Simulation summary

Q: What does BEEF-vdW give for the (100) surface of Ti4N5 (I4/m) (13.2 Å film)?
A: The density of states within about 0.2 eV of the Fermi energy is 0.226 states/eV per atom.

Task: estimate the HISS result for the (100) surface of Rb3AuSn4 (Pmmn) (17.7 Å film).
Answer: IP 3.4 eV

Task: estimate the vdW-DF2 result for Va_Cu[0] in a sheet of Cu2CrS4 (28-atom supercell) (remark: doubtful).
Answer: total spin moment per cell 0.988 μB

Q: What does rev-vdW-DF2 give for the (110) surface of LiTl (Pm-3m) (12.1 Å film) (remark: doubtful)?
A: The density of states within about 0.2 eV of the Fermi energy is 0.381 states/eV per atom.